{"compound": "rock-salt neptunium monotelluride", "method": "PET-OMat-S (machine-learned potential)", "average volume per atom [Å³ per atom]": 30.2}
{"compound": "W2Ru5Ni", "space_group": "Amm2", "system": "(001)-plane biaxial strain: -2%", "method": "PET-MAD-S 1.6 (machine-learned potential)", "average volume per atom [Å³ per atom]": 13.3}